DFT results

Calculations on an F atom (bonded to B, and to Ta of the surface; one of 2 alike) of intact adsorbed BF3 on distorted form of the adsorbate-free c-TaN(100) surface (adsorbed at a surface density of 0.65 × 10¹⁴ per cm²) with r²SCAN+rVV10 (remark: the thin slab distorts; the surface is metastable, as it has a lower form) yield a bond length F-B of 1.49 Å, a bond length F-Ta (to the surface) of 2.22 Å and a height above the adsorbate-free surface's top heavy atom of 1.6 Å.